YSc₃Pd₈Cu₄ in Immm by SevenNet-l3i5 (machine-learned potential) → shear modulus (Hill average) 35.54 GPa, Young's modulus (Hill average) 97.38 GPa, highest zone-centre vibration of the computed cell 209.5 cm⁻¹, energy of mixing from ScPd2Cu and YPd2Cu in the I4/mmm structure 1.511 meV/atom, Poisson's ratio (Hill average) 0.370, longitudinal speed of sound in a polycrystal 4.481 km/s
Cr₂Fe in Fmmm by SevenNet-0 (machine-learned potential) → shear modulus (Hill average) 47.56 GPa, Young's modulus (Hill average) 130.9 GPa, Poisson's ratio (Hill average) 0.377, longitudinal speed of sound in a polycrystal 5.577 km/s, transverse speed of sound in a polycrystal 2.480 km/s, elastic Debye temperature 369.8 K
Nb₅Cu in P4/mmm by PET-OMat-S (machine-learned potential) → shear modulus (Hill average) 30.48 GPa, Young's modulus (Hill average) 86.25 GPa, elastic constant C11 222.6 GPa, elastic constant C12 152.6 GPa, elastic constant C13 127.9 GPa, elastic constant C33 258.4 GPa
BaSr2SnO in P4/mmm by MACE-MPA-0 (machine-learned potential) → shear modulus (Hill average) 31.17 GPa, Young's modulus (Hill average) 75.73 GPa, highest zone-centre vibration of the computed cell 194.6 cm⁻¹, energy of mixing from Ba3SnO and Sr3SnO in the Pm-3m structure 18.77 meV/atom, Poisson's ratio (Hill average) 0.215, longitudinal speed of sound in a polycrystal 4.137 km/s
Co₂Hf₃Ge₄ in C2/m by PET-OMat-S (machine-learned potential) → shear modulus (Hill average) 56.89 GPa, Young's modulus (Hill average) 150.5 GPa, Poisson's ratio (Hill average) 0.323, longitudinal speed of sound in a polycrystal 4.506 km/s, transverse speed of sound in a polycrystal 2.304 km/s, elastic Debye temperature 303.4 K
GaAlBSb₃ in Imm2 by PBEsol → shear modulus (Hill average) 36.23 GPa, Young's modulus (Hill average) 91.45 GPa, Poisson's ratio (Hill average) 0.262, longitudinal speed of sound in a polycrystal 4.624 km/s, transverse speed of sound in a polycrystal 2.625 km/s, elastic Debye temperature 297.6 K
NbVO5 in P21/m by PET-OMAD-S+D3(BJ) (machine-learned potential) → shear modulus (Hill average) 39.05 GPa, Young's modulus (Hill average) 95.84 GPa, highest zone-centre vibration of the computed cell 976.0 cm⁻¹, energy of mixing from V2O5 and Nb2O5 in the P21/m structure 32.35 meV/atom, Poisson's ratio (Hill average) 0.227
MgCdZn₂Te₄ in P3m1 by PET-MAD-S 1.6 (machine-learned potential) → shear modulus (Hill average) 17.16 GPa, Young's modulus (Hill average) 45.16 GPa, elastic constant C11 64.88 GPa, elastic constant C12 29.58 GPa, elastic constant C13 24.83 GPa, elastic constant C33 80.05 GPa
Ni₂Nb₄S₈Te₃Se in P1 by rVV10 → shear modulus (Hill average) 17.51 GPa, Young's modulus (Hill average) 45.62 GPa, highest zone-centre vibration of the computed cell 356.3 cm⁻¹, energy of mixing from NiNb2S4Se2 and NiNb2S4Te2 in the C2/m structure 0.470 meV/atom, Poisson's ratio (Hill average) 0.303
HfSe2 in R-3m by r2SCAN+D3(BJ) → shear modulus (Hill average) 18.63 GPa, Young's modulus (Hill average) 47.30 GPa, elastic constant C11 125.2 GPa, elastic constant C12 25.10 GPa, elastic constant C13 8.58 GPa, elastic constant C33 34.49 GPa
In2GaAlS6 in C2/c by PET-OMAD-S (machine-learned potential) → shear modulus (Hill average) 17.07 GPa, Young's modulus (Hill average) 43.30 GPa, Poisson's ratio (Hill average) 0.268, longitudinal speed of sound in a polycrystal 3.736 km/s, transverse speed of sound in a polycrystal 2.102 km/s, elastic Debye temperature 247.4 K
Dy₂IrRu₃Si₄ in C222 by PET-OMat-S (machine-learned potential) → shear modulus (Hill average) 86.56 GPa, Young's modulus (Hill average) 220.1 GPa, highest zone-centre vibration of the computed cell 415.3 cm⁻¹, Poisson's ratio (Hill average) 0.272, longitudinal speed of sound in a polycrystal 5.447 km/s, transverse speed of sound in a polycrystal 3.051 km/s